Task: estimate the ωB97X-D3(BJ) result for gaseous SnCl3(NCO)⁻ (doublet, anion of: trichloro(isocyanato)tin).
Answer: smallest tin–chlorine internuclear separation (central atom to ligand) 2.384 angstrom, longest centre–ligand distance r_max(Sn–Cl) 2.495 angstrom, d(Sn–N) 2.066 angstrom, smallest Cl–Sn–Cl valence angle 102 °, maximum Cl–Sn–Cl valence angle 152 ° and minimum bond angle θ(Cl–Sn–N) 95 °